r²SCAN+U predicts that NaCaFe2Si4O12 (space group P1) has a DOS effective mass md* of the conduction band of 26 m_0, a conduction-band effective DOS at room temperature of 3.4e+21 cm⁻³, an energy separation to the next conduction band of the same spin of 0.09 eV, a hole DOS mass mdh of 25 m_0, a hole effective density of states (Nv) at room temperature of 3.1e+21 cm⁻³ and an energy separation to the next valence band of the same spin of 1.31 eV.

r²SCAN+U gives Pb2CoTeO6 (space group P-1) a DOS effective mass md* of the conduction band of 0.64 m_0, a conduction-band effective DOS at room temperature of 1.3e+19 cm⁻³, an energy separation to the next conduction band of the same spin of 0.68 eV, a hole mass of 3.2 m_0, a hole DOS mass mdh of 6.8 m_0 and a hole effective density of states (Nv) at room temperature of 4.4e+20 cm⁻³.

r²SCAN+U gives BaTi6O11 (space group Cmc21) a DOS effective mass md* of the conduction band of 2.7 m_0, a conduction-band effective DOS at room temperature of 1.1e+20 cm⁻³, an energy separation to the next conduction band of the same spin of 0.07 eV, a hole mass of 9.5 m_0, a hole DOS mass mdh of 9.3 m_0 and a hole effective density of states (Nv) at room temperature of 7.1e+20 cm⁻³.

r²SCAN+rVV10 predicts that Cd2PoSe (space group P-4m2) has a DOS effective mass md* of the conduction band of 0.029 m_0, a conduction-band effective DOS at room temperature of 1.2e+17 cm⁻³, a ΔE to next CB of 2.53 eV, a hole mass of 0.47 m_0, a hole DOS mass mdh of 1.3 m_0 and a hole effective density of states (Nv) at room temperature of 3.6e+19 cm⁻³.

r2SCAN predicts that AgNiSbS3 (space group P212121) has a DOS effective mass md* of the conduction band of 1.8 m_0, a conduction-band effective DOS at room temperature of 6.3e+19 cm⁻³, a ΔE to next CB of 0.00 eV, a hole mass of 1.6 m_0, a hole DOS mass mdh of 5.4 m_0 and a hole effective density of states (Nv) at room temperature of 3.1e+20 cm⁻³.

r²SCAN+U gives VO2 (space group Pbca) a DOS effective mass md* of the conduction band of 0.79 m_0, a conduction-band effective DOS at room temperature of 1.8e+19 cm⁻³, an energy separation to the next conduction band of the same spin of 0.19 eV, a separation between the spin-up and spin-down conduction band minima of 0.96 eV, a hole mass of 2.2 m_0 and a hole DOS mass mdh of 1.8 m_0.

r²SCAN+rVV10 gives C10H9ClCuN2O5 (space group C2/m) a DOS effective mass md* of the conduction band of 12 m_0, a conduction-band effective DOS at room temperature of 1e+21 cm⁻³, an energy separation to the next conduction band of the same spin of 0.04 eV, a separation between the spin-up and spin-down conduction band minima of 0.06 eV, a hole DOS mass mdh of 12 m_0 and a hole effective density of states (Nv) at room temperature of 1e+21 cm⁻³.

r2SCAN predicts that Li4PmDy3Se8 (space group R-3m) has a DOS effective mass md* of the conduction band of 0.95 m_0, a conduction-band effective DOS at room temperature of 2.3e+19 cm⁻³, a ΔE to next CB of 0.00 eV, a hole mass of 0.77 m_0, a hole DOS mass mdh of 2.1 m_0 and a hole effective density of states (Nv) at room temperature of 7.4e+19 cm⁻³.

r²SCAN+rVV10 predicts that C14H14CdN4S2 (space group P21/c) has a DOS effective mass md* of the conduction band of 8.9 m_0, a conduction-band effective DOS at room temperature of 6.7e+20 cm⁻³, a ΔE to next CB of 0.00 eV, a hole mass of 2.2 m_0, a hole DOS mass mdh of 3.1 m_0 and a hole effective density of states (Nv) at room temperature of 1.3e+20 cm⁻³.

r²SCAN+U predicts that Co2ScSbO6 (space group R3) has a DOS effective mass md* of the conduction band of 0.33 m_0, a conduction-band effective DOS at room temperature of 4.8e+18 cm⁻³, an energy separation to the next conduction band of the same spin of 0.90 eV, a separation between the spin-up and spin-down conduction band minima of 0.24 eV, a hole mass of 6.7 m_0 and a hole DOS mass mdh of 7.9 m_0.

r2SCAN predicts that Ba3Sc2MoO9 (space group P-3m1) has a DOS effective mass md* of the conduction band of 4.6 m_0, a conduction-band effective DOS at room temperature of 2.5e+20 cm⁻³, a ΔE to next CB of 0.06 eV, a hole mass of 2.3 m_0, a hole DOS mass mdh of 3.0 m_0 and a hole effective density of states (Nv) at room temperature of 1.3e+20 cm⁻³.

r²SCAN+rVV10 gives CsNaHfBr6 (space group P-31c) a DOS effective mass md* of the conduction band of 8.5 m_0, a conduction-band effective DOS at room temperature of 6.3e+20 cm⁻³, a ΔE to next CB of 0.00 eV, a hole mass of 20 m_0, a hole DOS mass mdh of 20 m_0 and a hole effective density of states (Nv) at room temperature of 2.2e+21 cm⁻³.

r²SCAN+U predicts that Cs2NaUBr6 (space group Fm-3m) has a DOS effective mass md* of the conduction band of 3.5 m_0, a conduction-band effective DOS at room temperature of 1.6e+20 cm⁻³, an energy separation to the next conduction band of the same spin of 0.00 eV, a separation between the spin-up and spin-down conduction band minima of 0.13 eV, a hole DOS mass mdh of 19 m_0 and a hole effective density of states (Nv) at room temperature of 2e+21 cm⁻³.

r2SCAN predicts that BeSnAsP (space group Cc) has a DOS effective mass md* of the conduction band of 0.73 m_0, a conduction-band effective DOS at room temperature of 1.6e+19 cm⁻³, a ΔE to next CB of 0.09 eV, a hole mass of 0.32 m_0, a hole DOS mass mdh of 0.53 m_0 and a hole effective density of states (Nv) at room temperature of 9.6e+18 cm⁻³.

r2SCAN predicts that Na2CdSiS4 (space group I-4) has a DOS effective mass md* of the conduction band of 0.33 m_0, a conduction-band effective DOS at room temperature of 4.7e+18 cm⁻³, a ΔE to next CB of 0.92 eV, a hole mass of 1.7 m_0, a hole DOS mass mdh of 2.7 m_0 and a hole effective density of states (Nv) at room temperature of 1.1e+20 cm⁻³.

r²SCAN+rVV10 predicts that C11H20N2O (space group P21) has a DOS effective mass md* of the conduction band of 2.0 m_0, a conduction-band effective DOS at room temperature of 6.9e+19 cm⁻³, a ΔE to next CB of 0.32 eV, a hole mass of 25 m_0, a hole DOS mass mdh of 17 m_0 and a hole effective density of states (Nv) at room temperature of 1.8e+21 cm⁻³.

r²SCAN+U predicts that Ba3Mn2IrO9 (space group R-3m) has a DOS effective mass md* of the conduction band of 4.2 m_0, a conduction-band effective DOS at room temperature of 2.2e+20 cm⁻³, an energy separation to the next conduction band of the same spin of 0.49 eV, a hole mass of 6.5 m_0, a hole DOS mass mdh of 8.0 m_0 and a hole effective density of states (Nv) at room temperature of 5.6e+20 cm⁻³.

r2SCAN gives PtSiSb (space group P21/c) a DOS effective mass md* of the conduction band of 1.3 m_0, a conduction-band effective DOS at room temperature of 3.5e+19 cm⁻³, a ΔE to next CB of 0.00 eV, a hole mass of 0.28 m_0, a hole DOS mass mdh of 0.66 m_0 and a hole effective density of states (Nv) at room temperature of 1.4e+19 cm⁻³.

r²SCAN+rVV10 predicts that Na3TmBr6 (space group C2) has a DOS effective mass md* of the conduction band of 2.9 m_0, a conduction-band effective DOS at room temperature of 1.3e+20 cm⁻³, a ΔE to next CB of 0.09 eV, a hole mass of 2.5 m_0, a hole DOS mass mdh of 4.4 m_0 and a hole effective density of states (Nv) at room temperature of 2.3e+20 cm⁻³.

r2SCAN gives KTlF4 (space group P31) a DOS effective mass md* of the conduction band of 0.58 m_0, a conduction-band effective DOS at room temperature of 1.1e+19 cm⁻³, a ΔE to next CB of 1.18 eV, a hole mass of 48 m_0, a hole DOS mass mdh of 22 m_0 and a hole effective density of states (Nv) at room temperature of 2.6e+21 cm⁻³.

r²SCAN+rVV10 predicts that MgTe (space group P63/mmc) has a DOS effective mass md* of the conduction band of 0.54 m_0, a conduction-band effective DOS at room temperature of 1e+19 cm⁻³, a ΔE to next CB of 0.58 eV, a hole mass of 0.76 m_0, a hole DOS mass mdh of 1.2 m_0 and a hole effective density of states (Nv) at room temperature of 3.5e+19 cm⁻³.

r2SCAN gives BiAl(BO3)2 (space group C2) a DOS effective mass md* of the conduction band of 0.85 m_0, a conduction-band effective DOS at room temperature of 2e+19 cm⁻³, a ΔE to next CB of 1.55 eV, a hole mass of 2.7 m_0, a hole DOS mass mdh of 2.9 m_0 and a hole effective density of states (Nv) at room temperature of 1.2e+20 cm⁻³.

r2SCAN gives Gd2GeO5 (space group C2/c) a DOS effective mass md* of the conduction band of 0.56 m_0, a conduction-band effective DOS at room temperature of 1e+19 cm⁻³, an energy separation to the next conduction band of the same spin of 0.32 eV, a hole mass of 4.3 m_0, a hole DOS mass mdh of 6.9 m_0 and a hole effective density of states (Nv) at room temperature of 4.5e+20 cm⁻³.

r²SCAN+rVV10 predicts that BiAl2Se4 (space group P4/nnc) has a DOS effective mass md* of the conduction band of 6.9 m_0, a conduction-band effective DOS at room temperature of 4.5e+20 cm⁻³, a ΔE to next CB of 0.00 eV, a hole mass of 2.2 m_0, a hole DOS mass mdh of 7.2 m_0 and a hole effective density of states (Nv) at room temperature of 4.9e+20 cm⁻³.